Computed values

Cu2SbSe4 (P-42m, no. 111) was studied in DFT-r2SCAN, where its states at Fermi level with spin-orbit coupling equals 0.84 per eV per atom.

Within r2SCAN+rVV10, La5Au2N2 (Ima2) is found to have a states at Fermi level with spin-orbit coupling of 0.66 per eV per atom.

Within DFT-r2SCAN, Mg3Rh2Au (Cmmm, no. 65) is found to have a states at Fermi level with spin-orbit coupling of 0.23 per eV per atom.

TaPt5Cu2 (I4/mmm) was studied in DFT-r2SCAN, where its states at Fermi level with spin-orbit coupling equals 0.36 per eV per atom and its cohesive energy with spin-orbit coupling equals 5.60 eV/atom.

Within DFT-r2SCAN, Cu6AuGe2 (Immm, no. 71) is found to have a states at Fermi level with spin-orbit coupling of 0.25 per eV per atom.

Ta2NbIr3 (Imma, no. 74) was studied in DFT-r2SCAN, where its states at Fermi level with spin-orbit coupling equals 0.66 per eV per atom and its cohesive energy with spin-orbit coupling equals 7.40 eV/atom.

Within DFT-r2SCAN, La6Ag5Sb (Immm, no. 71) is found to have a states at Fermi level with spin-orbit coupling of 0.94 per eV per atom.

HfPdSb (Pnma, no. 62) was studied in DFT-r2SCAN, where its states at Fermi level with spin-orbit coupling equals 0.34 per eV per atom.

Within DFT-r2SCAN, YRuSb2 (P4/nmm, no. 129) is found to have a states at Fermi level with spin-orbit coupling of 0.32 per eV per atom.

Within DFT-r2SCAN, CrFeSb (F-43m) is found to have a states at Fermi level with spin-orbit coupling of 0.62 per eV per atom.

SrMgAu2In (I-4m2) was studied in DFT-r2SCAN, where its states at Fermi level with spin-orbit coupling equals 0.51 per eV per atom.

Sc4W2Zn3C3 (C2/c) was studied in DFT-r2SCAN, where its states at Fermi level with spin-orbit coupling equals 0.45 per eV per atom and its cohesive energy with spin-orbit coupling equals 5.32 eV/atom.

Within DFT-r2SCAN, LaY2HfN4 (P2/m) is found to have a states at Fermi level with spin-orbit coupling of 0.16 per eV per atom and a cohesive energy with spin-orbit coupling of 6.42 eV/atom.

Within DFT-r2SCAN, Sr3YSn6 (R-3c, no. 167) is found to have a states at Fermi level with spin-orbit coupling of 0.51 per eV per atom.

Y3InTe2 (Immm, no. 71) was studied in r2SCAN+rVV10, where its states at Fermi level with spin-orbit coupling equals 0.22 per eV per atom.

WFe2Ni (P4/mmm, no. 123) was studied in DFT-r2SCAN, where its states at Fermi level with spin-orbit coupling equals 0.47 per eV per atom and its cohesive energy with spin-orbit coupling equals 5.14 eV/atom.

Within DFT-r2SCAN, PdAg5Au4 (P4/mmm, no. 123) is found to have a states at Fermi level with spin-orbit coupling of 0.28 per eV per atom.

Within DFT-r2SCAN, HfNbZn4 (F-43m) is found to have a states at Fermi level with spin-orbit coupling of 0.51 per eV per atom and a cohesive energy with spin-orbit coupling of 3.29 eV/atom.

Nb12Pt3In (Pmmm, no. 47) was studied in DFT-r2SCAN, where its states at Fermi level with spin-orbit coupling equals 1.13 per eV per atom.

Within DFT-r2SCAN, HfNbMn (Imma) is found to have a states at Fermi level with spin-orbit coupling of 0.62 per eV per atom and a cohesive energy with spin-orbit coupling of 5.25 eV/atom.

Within r2SCAN+rVV10, Mn2ZrTe4 (C2/m, no. 12) is found to have a states at Fermi level with spin-orbit coupling of 0.06 per eV per atom.

Y6Pd5Pt (Cmmm, no. 65) was studied in DFT-r2SCAN, where its states at Fermi level with spin-orbit coupling equals 0.57 per eV per atom.

Within r2SCAN+rVV10, NbTeSe (R3m, no. 160) is found to have a states at Fermi level with spin-orbit coupling of 0.41 per eV per atom.

Within r2SCAN+rVV10, Ag4AuTe5 (I4/m, no. 87) is found to have a states at Fermi level with spin-orbit coupling of 0.51 per eV per atom.

AuSbSe (Pm) was studied in DFT-r2SCAN, where its states at Fermi level with spin-orbit coupling equals 0.31 per eV per atom.

FeIr3 (Imm2, no. 44) was studied in DFT-r2SCAN, where its states at Fermi level with spin-orbit coupling equals 0.64 per eV per atom and its cohesive energy with spin-orbit coupling equals 6.06 eV/atom.

Mg3In12Bi (P4/mmm, no. 123) was studied in DFT-r2SCAN, where its states at Fermi level with spin-orbit coupling equals 0.41 per eV per atom.

ScMgPdSn (F-43m, no. 216) was studied in DFT-r2SCAN, where its states at Fermi level with spin-orbit coupling equals 0.36 per eV per atom.

ScPd5Sb (P4/mmm, no. 123) was studied in DFT-r2SCAN, where its states at Fermi level with spin-orbit coupling equals 0.21 per eV per atom.

Within DFT-r2SCAN, BaRhIrGe2 (I-4m2) is found to have a states at Fermi level with spin-orbit coupling of 0.22 per eV per atom.

Mn5Ir (Amm2) was studied in DFT-r2SCAN, where its states at Fermi level with spin-orbit coupling equals 0.72 per eV per atom and its cohesive energy with spin-orbit coupling equals 3.97 eV/atom.

Ba2NiPd3Sn4 (P-4m2, no. 115) was studied in DFT-r2SCAN, where its states at Fermi level with spin-orbit coupling equals 0.58 per eV per atom.